Computed values

## ML SnSe₂/Hf(101̄0)
r2SCAN+rVV10 with HSE06 band edges results
remark: the sheet didn't stay whole; this method failed a lab check: a barrier's change between two contacts, against spectra
electron barrier: 0.665 eV
hole barrier: 0.770 eV

## Au on BP(001)
r2SCAN with HSE06 band edges results
remark: this method failed a lab check: a barrier's change between two contacts on one III–V crystal; this method failed a lab check: a barrier's change between two nitrides or other such compounds on Si or Ge
electron barrier: 1.03 eV
hole barrier: 0.919 eV
experiment: Au on BP: Schottky barrier for holes = 0.87 eV (300 K, p-type, atomically clean surface, photoresponse)

## Fm-3m TiC(100) on P63mc CdSe(10-10)
r2SCAN+rVV10 with HSE06 band edges results
remark: this method failed a lab check: a barrier's change between two metals on one substrate
electron barrier: 0.109 eV
hole barrier: 1.35 eV

## AuGa₂/InAlAs₂(110)
r2SCAN with HSE06 band edges results
remark: this method failed a lab check: a barrier's change between two contacts on one III–V crystal; this method failed a lab check: a barrier's change between two nitrides or other such compounds on Si or Ge
electron barrier: 0.659 eV
hole barrier: 0.701 eV

## R3̄m Bi₄Se₃(0001) on a Fm3̄m HfO₂(111) substrate
r2SCAN+rVV10 with HSE06 band edges results
remark: this method failed a lab check: a barrier's change between two metals on one substrate
electron barrier: 1.54 eV
hole barrier: 3.89 eV

## Fm3̄m Au(110) on a P3₁21 BaZnO₂(011̄2) substrate, fit 2
r2SCAN+rVV10 with HSE06 band edges results
remark: this method failed a lab check: a barrier's change between two metals on one substrate
electron barrier: 2.34 eV
hole barrier: 1.64 eV

## Ag(111)/ZnTiO₃(0001) interface
r2SCAN+rVV10 with HSE06 band edges results
electron barrier: 2.33 eV

## P3̄m1 Sc₂C(0001) on a P6₃/m Si₃N₄(101̄0) substrate
r2SCAN+rVV10 with HSE06 band edges results
remark: this method failed a lab check: a barrier's change between two metals on one substrate
electron barrier: 3.25 eV
hole barrier: 2.54 eV